Calculated properties

| Crystal | Space group | Case | Functional | Remark | Result |
|---|---|---|---|---|---|
| the reaction Ti(N(CH3)2)3Cp(g) + 1/2 Si2H6(g) → TiSi(s) + 3 CH3NCH2(g) + 5/2 C2H4(g) + 1/2 H2(g) | - | - | CCSD(T) with measured sublimation enthalpies and rev-vdW-DF2's formation energy of the solid | - | 298 K reaction enthalpy 3.57 eV |
| amorphous Ga-Zn-O with Ga:Zn = 2:1 | - | O atom (bonded to 3 Ga; 3.36 Å from the defect) at an O vacancy (charge +2; the missing O was bonded to 2 Ga and 1 Zn; nearest metals Zn at 1.9 Å, Ga at 1.9 Å, Ga at 3.0 Å, Zn at 3.3 Å and Ga at 3.5 Å) | r2SCAN | such values missed their lab check; a learned potential made the glass | C_Q(¹⁷O) 4.94 MHz; asymmetry parameter η of the electric field gradient tensor 0.70 |
| protolysis of cyclopentadienyl(nitrosyl)nickel by HCl in the gas phase, giving NiCl(NO) and cyclopentadiene | - | - | transition-state theory with Eckart tunneling on ωB97M-V//ωB97X-D3(BJ) | this method missed its lab check on rates; spin-contaminated; part of the path wasn't followed, so the barrier may be higher; a lower saddle may exist | decadic logarithm of the fraction of reactive collisions in the infinite-pressure limit at 100 °C -13.4; decadic logarithm of the fraction of reactive collisions in the infinite-pressure limit at 200 °C -11.1; decadic logarithm of the fraction of reactive collisions in the infinite-pressure limit at 300 °C -9.5; decadic logarithm of the fraction of reactive collisions in the infinite-pressure limit at 400 °C -8.5 |
| reaction Si2H6* → 2 SiH3* on Si-terminated Mo3Si(110) precovered with 3.0 CO per nm² | - | simulation cell of 1.35 nm² in the surface plane | RPBE//rev-vdW-DF2 | - | activation barrier for the back reaction starting from separately adsorbed products 0.85 eV; E_a,app (from the gas-phase reactant) -0.63 eV |
| diamond-cubic Ge | Fd-3m | pair made of a silicon substitutional and an antimony substitutional, at the measured lattice, charge +1, atom: Si with 3 Ge at 2.40 Å and 1 Sb at 2.58 Å, part of the defect | r2SCAN | - | QTAIM atomic charge of Si in the ground state 0.33 e |
| amorphous Ga-Zn-O with Ga:Zn = 1:5 | - | Ga atom (bonded to 4 O; 3.18 Å from the defect) at an O vacancy holding one H (charge +1; as H on metal; the missing O was bonded to 1 Ga and 3 Zn; nearest metals Ga at 1.8 Å, Zn at 2.1 Å, Zn at 2.6 Å, Zn at 2.8 Å and Ga at 3.2 Å) | r2SCAN | such values missed their lab check; a learned potential made the glass | C_Q(⁷¹Ga) 19.0 MHz; asymmetry parameter η of the electric field gradient tensor 0.71 |
| amorphous In-Ga-O with In:Ga = 1:5 | - | In atom (with a share of the trapped electrons; neighbours O at 2.13, 2.20, 2.29 and 2.32 Å; nearest metal Ga at 2.86 Å; 1.69 Å from the defect) at an O vacancy (charge 0; the missing O was bonded to 1 In and 2 Ga; nearest metals Ga at 1.4 Å, In at 1.7 Å, Ga at 2.6 Å, Ga at 3.5 Å and Ga at 3.5 Å) | r2SCAN | not checked against measurements; a learned potential made the glass; includes a lasting rearrangement of the glass; with the core hole its sign may differ | ΔE_B(In 1s, initial state) with respect to the pristine-film In average 0.01 eV; initial-state contribution to the In 1s binding energy shift, referenced to the same atom with no defect present 0.12 eV |
| α-cristobalite SiO2(101) with a trimethylsiloxy grafting density of 2.4 nm⁻² and 2.4 OH groups per nm² | - | band of the O-H stretch of weakly hydrogen-bonded OH bonded to Si (one mode per cell) at the reacting site after the step O-H* + HfCl4 → O-HfCl3* + HCl, lateral cell size 1.6 nm² | r2SCAN+rVV10 | one of several forms of this termination; the product may have lower forms | average length of the stretching bonds 0.962 angstrom; Cartesian harmonic force constant k coupling the two atoms along their bond 49.6 eV/Å²; H···Cl hydrogen-bond length 2.80 angstrom |
| breaking of the Si-Ge bond in a cluster model of SiGe, SiH(GeH3)F-GeH3, on reaction with OH⁻ in the aqueous phase | - | with 3 extra explicit water molecules and 1 M etchant, via an associative route | r2SCAN-D4/SMD//B3LYP-D4 | this method missed its lab check; ωB97M-V's barriers for Ge and SiGe are far above those from measured etch rates | overall free-energy barrier ΔG‡ (25 °C, largest climb from the reactants or any earlier minimum) 28.6 kJ mol⁻¹; log10 of the pseudo-first-order Eyring rate constant per bond in s⁻¹ at 25 °C and 1 mol/L etchant 7.8 |
| a single P adatom on monolayer WSe2 | - | - | transition-state theory on rev-vdW-DF2 with r2SCAN+rVV10's prefactor | the same calculation in r2SCAN+rVV10 missed its lab check on barriers; the search for paths was incomplete; a saddle lies slightly off the traced path; assumes that the spin changes freely along the path | rate constant k_hop(25 °C) per path, easiest direction 4.1e+08 s⁻¹; rate constant k_hop(100 °C) per path, easiest direction 3.7e+09 s⁻¹; rate constant k_hop(250 °C) per path, easiest direction 4.7e+10 s⁻¹; rate constant k_hop(400 °C) per path, easiest direction 1.9e+11 s⁻¹ |
| a shorted capacitor of wurtzite Al0.67Sc0.33N (0001) between Mo(110) electrodes | - | 8 cation planes thick, ordered alloy with zigzag chains of the rarer cation, bcc Mo strained to fit the film, abrupt single-domain model, with Hf in place of all the outermost cations at its top interface, polarized toward the top interface | TASK on r2SCAN+rVV10 geometries | the same calculation in HSE06 missed its lab check | n-type Schottky barrier with polarisation pointing away from the interface 1.21 eV; φ_Bn at the interface where P points from the film into the electrode 1.40 eV; p-type Schottky barrier with polarisation pointing away from the interface 2.66 eV; depth of the valence-band maximum below the electrode Fermi level (P toward the interface) 2.47 eV |
| sinoite (Si2N2O) | - | palladium interstitial migration, path: the lowest for long-range travel along one line, charge +1 | r2SCAN | not checked against measurements | diffusion energy barrier 0.33 eV |
| gaseous MnEt(CO)4 | - | name: tetracarbonyl(ethyl)manganese | binary-encounter-Bethe (BEB) theory on G0W0 levels//ωB97X-D3(BJ) | not checked against measurements | total electron impact ionisation cross-section at 70 eV 21.7 Å²; total electron impact ionisation cross-section at 100 eV 22.1 Å²; total electron impact ionisation cross-section at 200 eV 18.8 Å²; total electron impact ionisation cross-section at 500 eV 11.7 Å²; total electron impact ionisation cross-section at 1000 eV 7.29 Å² |
| surface-bound MoO3 on the (111) facet of molybdenum | - | simulation cell of 1.2 nm² in the surface plane | optB88-vdW//rev-vdW-DF2 | not checked against measurements; at best metastable in rev-vdW-DF2 | average adsorption energy per adsorbate at a coverage of 5.0 nm⁻² (negative if bound) -6.07 eV |
| hydroxylated rutile SnO2(110), with 4.7 terminal OH and 4.7 bridging OH per nm² | - | reaction O-H* + SnMe4 → O-SnMe3* + CH4 (first ligand exchange), 1.29 nm² cell | transition-state theory on rev-vdW-DF2//r2SCAN+rVV10 | r2SCAN+rVV10 missed its lab check on barriers; sensitive to the slab's thickness | log10 of the rate constant in s⁻¹ from the adsorbed state at 100 °C -1.9; log10 of the rate constant in s⁻¹ from the adsorbed state at 200 °C 1.1; log10 of the rate constant in s⁻¹ from the adsorbed state at 300 °C 3.1; log10 of the rate constant in s⁻¹ from the adsorbed state at 400 °C 4.5 |
| rock salt ZnO with Li on 25% of the cation sites and Al on 25% of the cation sites | - | stress-free, one quasi-random Zn24Li12Al12O48 cell | r2SCAN+rVV10 | not checked against measurements | unit-cell dimension a 4.143 angstrom |
| amorphous InGaZnO4 surface with 6.9 OH groups per nm² | - | band of the O-H stretch of OH bonded to Ga (one mode per cell) at the reacting site before the step O-H* + TiCl4 → O-TiCl3* + HCl, lateral cell size 1.2 nm² | rev-vdW-DF2 | not checked against measurements; one small patch, and a learned potential made the glass | out-of-plane IR intensity per cell 3.6 km/mol |
| Hf0.75Zr0.25O2 in the tetragonal P42/nmc structure with La replacing 6.25% of the cations, charge-balanced by vacancies on 1.56% of the O sites | - | relaxed lattice parameters and positions (zero stress), one Hf23Zr7La2O63 SQS, no configurational averaging | HSE06 on r2SCAN+rVV10 geometries | the same calculation in r2SCAN+rVV10 missed its lab check; the tetragonal cell is distorted, and is tetragonal only on average | energy difference from the polar Pca2_1 phase, E − E(Pca2_1) 26.5 meV per formula unit |
| amorphous phase of In-Ga-Zn-O with 1:4:1 cation stoichiometry | - | O atom (bonded to 1 In and 2 Ga; 3.57 Å from the defect) at an O vacancy (charge +2; the missing O was bonded to 1 In and 2 Ga; nearest metals Ga at 2.1 Å, In at 2.1 Å, Ga at 2.6 Å, Ga at 3.0 Å and In at 3.5 Å) | r2SCAN | such values missed their lab check; a learned potential made the glass | C_Q(¹⁷O) 4.55 MHz; asymmetry parameter η of the electric field gradient tensor 0.69 |
| amorphous In-Ga oxide (In:Ga = 3:1) | - | 11 non-hydroxyl O atoms (those within 4 Å of the defect) at interstitial H (charge -1; as a hydroxyl; nearest metals Ga at 2.4 Å, In at 2.6 Å, In at 2.7 Å, In at 2.8 Å and In at 2.9 Å) | r2SCAN | not checked against measurements; a learned potential made the glass; metals trap two of the electrons, and in HSE06 such forms are almost never as stable as charge +1; includes a lasting rearrangement of the glass; without the cell's charged background, about 0.2 eV higher per unit of positive charge | average defect-induced change in the initial-state O 1s binding energy of the same atoms 0.13 eV |
| β-Ga2O3 | C2/m | Zn on Ga's site next to Zr on Ga's site, charge 0, on the Ga site with 6 O at 1.94 to 2.07 Å | r2SCAN | - | Bader atomic charge at a single O site (distance to defect centre: 1.3 Å) -1.29 e; Bader atomic charge at a single O site (distance to defect centre: 1.6 Å) -1.32 e; Bader atomic charge at a single O site (distance to defect centre: 2.4 Å) -1.29 e; Bader atomic charge at a single O site (distance to defect centre: 2.5 Å) -1.30 e; Bader atomic charge at a single O site (distance to defect centre: 2.6 Å) -1.32 e; Bader atomic charge at a single O site (distance to defect centre: 2.7 Å) -1.34 e |
| (100) surface of HfF4 | - | reaction Hf(tfac)2* + F* + Htfac(g) → Hf(tfac)3* + HF(g) (tfac = trifluoroacetylacetonate) at a top Hf atom (originally bonded to 6 F), lateral cell area of 1.52 nm² | rev-vdW-DF2//r2SCAN+rVV10 | not checked against measurements; a state may be metastable; crowded by its periodic images | reaction energy of the ligand uptake step 0.31 eV |
| amorphous phase of In-Ga-Zn-O with 2:1:2 cation stoichiometry | - | Zn atom (bonded to 4 O; 3.88 Å from the defect) at interstitial H (charge -1; as a hydroxyl; nearest metals In at 2.6 Å, Zn at 2.6 Å, Zn at 2.6 Å, In at 2.7 Å and In at 2.8 Å) | r2SCAN | not checked against measurements; a learned potential made the glass; it may ionize in a larger cell; metals trap two of the electrons, and in HSE06 such forms are almost never as stable as charge +1; without the cell's charged background, about 0.2 eV higher per unit of positive charge; with the core hole its sign may differ | ΔE_B(Zn 1s, initial state) with respect to the pristine-film Zn average -0.05 eV; initial-state contribution to the Zn 1s binding energy shift, referenced to the same atom with no defect present -0.09 eV |
| gaseous WCl5(OSiMe3)⁺ | - | doublet, cation of: pentachloro(trimethylsiloxo)tungsten | ωB97X-D3(BJ) | the ion is at best metastable | max. bond angle Cl-W-O 158 degrees |